DFT-r2SCAN predicts that Ge at the Σ5 (001) twist boundary in body-centred cubic Mo (one solute atom per 0.99 nm²) (remark: only its sign was checked against measurements) has a Rice-Wang change in the work of separation per solute atom (negative if embrittling) (solute left where the cleavage finds it) of -0.97 eV and a change in the work of separation per area (solute left where the cleavage finds it) of -0.16 J/m². PBE0-D3(BJ)/SMD//B3LYP-D4 predicts that the aqueous cleavage of the Si-O bond of SiF3-OSi(OH)F2 (a cluster model of SiO2) by H3PO4 (3 further explicit waters, etchant at 1 mol/L, associative path) (remark: this method missed its lab check) has a Gibbs energy of the reactant complex relative to the separated reactants (25 °C) of 1.1 kJ/mol, a Gibbs energy of the first intermediate relative to the separated reactants (adduct, 25 °C) of -14.2 kJ/mol, a Gibbs energy of the second transition state relative to the separated reactants (Si-O forms, 25 °C) of 14.1 kJ/mol, a Gibbs energy of the second intermediate relative to the separated reactants (adduct, 25 °C) of 15.0 kJ/mol, a Gibbs energy of the third transition state relative to the separated reactants (Si-O breaks and H transfer, 25 °C) of 38.3 kJ/mol and a Gibbs energy of the product complex relative to the separated reactants (25 °C) of 21.2 kJ/mol. r2SCAN ΔSCF on r2SCAN+rVV10 geometries gives a surface Si atom (bonded to 3 O, and to Br of the adsorbate; 1.1 Å below the adsorbate-free surface's top heavy atom) beside reacted HfBr4 (split into Br3Hf (on O and Si) and Br (on Si)) on dried amorphous SiO$_{2}$ surface with strained, exposed Si and a free OH density of 1.4 nm⁻² (coverage 0.69 per nm²) (remark: its lab check passed, but had no case like this; one small patch, and a learned potential made the glass; the surface is metastable, as it has a lower form; other products may be lower) a core-level Si 2p3/2 binding energy (from the vacuum level of the adsorbate-free surface, calibrated to one measured line) of 108.45 eV, a core-level Si 2p3/2 binding-energy shift (relative to the substrate's own line) of -0.36 eV, an initial-state part of the Si 2p3/2 shift (relative to the substrate's own line) of -0.02 eV and a final-state (screening) part of the Si 2p3/2 shift (relative to the substrate's own line) of -0.34 eV. rev-vdW-DF2 predicts that Al-terminated θ-CuAl$_{2}$(001) with subsurface interstitial O (the most weakly bound atom of an adsorbed layer of 9.6 O atoms/nm² (7 per cell), with the others left on the surface, most stable site up to 2.15 Å deep) (remark: the layer reconstructs the surface, and other reconstructions may be lower; a host atom moved far off its site) has a vibrational frequency of O in the fixed host (lowest of three modes) of 240 cm⁻¹, a vibrational frequency of O in the fixed host (middle of three modes) of 453 cm⁻¹ and a vibrational frequency of O in the fixed host (highest of three modes) of 588 cm⁻¹. r2SCAN ΔSCF on r2SCAN+rVV10 geometries gives a C atom (bonded to H, C and N; one of 2 alike) of intact adsorbed 1,3-dimethylimidazol-2-ylidene on Ru(0001)-(1×1)-H with H in all fcc hollows (coverage 0.99 per nm²) (remark: not checked against measurements; at best metastable, as a reacted form is lower; the hole is probably overscreened in this small cell; a charge-transfer final state, so the main line may lie higher) a core-level C 1s binding-energy shift (relative to C bonded to H, C and N in gaseous IMe, after adding the adsorbate-free surface's work function) of 0.07 eV and a final-state (screening) part of the C 1s shift (relative to C bonded to H, C and N in gaseous IMe, after adding the adsorbate-free surface's work function) of -1.79 eV. RPBE gives the Al adatom on Li-terminated L12 Al3Li(100) (top atoms shifted to the lowest form found in the cut's own cell) (remark: not checked against measurements; its lowest form is Al on Li's site plus Li adatom; this form of the face wouldn't be stable in equilibrium) an effective formation energy (against the bulk, stoichiometric crystal at 300 °C) of 0.22 eV. r2SCAN on r2SCAN+rVV10 geometries gives a C atom (bonded to 3 H and S) of intact adsorbed MeSH on bare TiN(100) (coverage 0.86 per nm²) a Bader charge of C (ground state) of -0.20 e, a Bader charge of C (with the core hole, counting its charge) of -1.15 e and an adsorbate's gain of Bader electrons with the core hole (which overstates the charge transfer) of 0.83. r2SCAN-D4/SMD//B3LYP-D4 with no outer waters predicts that the aqueous equilibrium [FeF4(H2O)2]⁻ + F⁻ ⇌ [FeF5(H2O)]²⁻ + H2O (remark: the same calculation in ωB97M-V/SMD missed its lab check; the method's mean absolute error on like measurements is 8.8 log units) has a log10 of the binding constant at 25 °C of 10.0. HSE06 ΔSCF predicts that an O atom (bonded to 2 Si at 1.62 to 1.66 Å with an angle of 144°; 3.2 Å from the defect's centre; 1.7 Å into the amorphous SiO2 from the interface) at a Si dangling bond (backed by three Si, a model of the Pb1 centre) (charge -1; 0.3 Å into the Si from the interface) in a stack of crystalline Si(001) with a nitrided SiO$_{2}$ overlayer (remark: atoms' shifts narrowly missed their lab check; one small model of the interface) has a core-level O 1s binding-energy shift (relative to the mean line inside the amorphous SiO2 without the defect) of -1.34 eV. TASK gives a C dangling bond (backed by three Si, a C adatom over a second-layer C) with added H near the interface of SiO2 on the polar faces of 4H-SiC (0.4 Å into the amorphous SiO2 from interface 1, the Si face, (0001), of 4H-SiC against SiO2) (remark: one site in one model; shallow levels aren't counted; a lower structure may be missing; the defect moves or rebonds away from this site) a stable charge with the Fermi level at the VBM of 4H-SiC of 2 e and a stable charge with the Fermi level at the CBM of 4H-SiC of 0.00 e. ωB97M-V//r2SCAN+rVV10 predicts that AlCl3 on the 2×1 reconstructed Si(100) surface terminated by one F per dimer atom (molecularly adsorbed at 0.85 per nm²) (remark: not checked against measurements; at best metastable, as a reacted form is lower in r2SCAN+rVV10) has an adsorption energy (against half a free Al2Cl6 molecule) of -0.48 eV. HSE06 (partly with r2SCAN force constants) + T-matrix and Boltzmann transport predicts that a Cu$_\text{i}$ center in β-Ga$_{2}$O$_{3}$ (charge +1, no free-carrier scattering, 1e20 defects/cm³) (remark: the same calculation in r2SCAN missed its lab check on dopants that give free carriers; the defect's scattering is probably a little low; the longest shear waves are probably too slow) has a mean phonon-defect scattering rate (1 THz) of 0.40 ns⁻¹.